We ran DFT-r2SCAN on Re2TcO7 [I-4m2] and found that its volume is 12.7 Å³ per atom.
When PbMnZrO5 [P3m1, #156] is calculated with r²SCAN+U+rVV10, the volume is 11.9 Å³ per atom.
We ran r²SCAN+U on Cu2ZnNiO5 [Cm, #8] and found that its volume is 9.9 Å³ per atom.
We ran DFT-r2SCAN on K2CaZr(C2O4)4·8H2O [I-4, #82] and found that its volume is 10.9 Å³ per atom.
We ran DFT-r2SCAN on V3BO [Cmcm, #63] and found that its volume is 10.0 Å³ per atom.
We ran r²SCAN+rVV10 on InAlSnO5 [Pnnm, #58] and found that its volume is 14.2 Å³ per atom.
When ZnMn2SiS5 [Cmm2, #35] is calculated with r²SCAN+rVV10, the volume is 21.0 Å³ per atom.
We ran r²SCAN+U on Ni2FeSbO6 [R3, #146] and found that its volume is 10.5 Å³ per atom.
We ran DFT-r2SCAN on Sc2ZrNbN5 [Cmcm, #63] (no spin) and found that its volume is 11.5 Å³ per atom.
We ran DFT-r2SCAN on Ta3V [R-3m, #166] and found that its volume is 17.2 Å³ per atom.
We ran rev-vdW-DF2 on Ge2SeS [Pnma, #62] and found that its volume is 21.8 Å³ per atom.
We ran DFT-r2SCAN on Sr2MnOS3 [P2_1, #4] and found that its volume is 21.8 Å³ per atom.
We ran DFT-r2SCAN on Sr5O4 [Cmcm, #63] and found that its volume is 21.9 Å³ per atom.
We ran DFT-r2SCAN on Ca2Y2O5 [P-1, #2] and found that its volume is 15.3 Å³ per atom.
When GeSiSe4 [Aea2] is calculated with r²SCAN+rVV10, the volume is 26.9 Å³ per atom.
We ran r²SCAN+rVV10 on YCrNbO7 [P-1, #2] and found that its volume is 14.3 Å³ per atom.
We ran DFT-r2SCAN on CuIrO2 [P-1, #2] and found that its volume is 11.1 Å³ per atom.
When CsFeTi2O6 [Immm, #71] is calculated with r²SCAN+U+rVV10, the volume is 14.6 Å³ per atom.
We ran r²SCAN+rVV10 on LiFeSe2 [Pna2_1, #33] and found that its volume is 22.8 Å³ per atom.
When Ag4WO5 [I4, #79] is calculated with DFT-HSE06, the volume is 15.9 Å³ per atom.
When Ti2Si2O7 [C2/m] is calculated with DFT-HSE06, the volume is 11.0 Å³ per atom.
When Ca2RuIn [P3m1, #156] is calculated with DFT-r2SCAN, the volume is 26.8 Å³ per atom.
When Mn5Ir2Ga [P-4m2, #115] is calculated with DFT-r2SCAN, the volume is 14.0 Å³ per atom.
We ran r²SCAN+rVV10 on ZrNbFe2Ru2Sn2 [P-4m2, #115] and found that its volume is 15.8 Å³ per atom.